Simulation summary

Calculations on CaMg2CdO4 (space group Cmmm) with PBEsol+D3 (remark: doubtful: it includes the strain energy of another functional's geometry) yield an energy of mixing from Mg3CdO4 and Ca3CdO4 in the Cmmm structure of 92.80 meV/atom.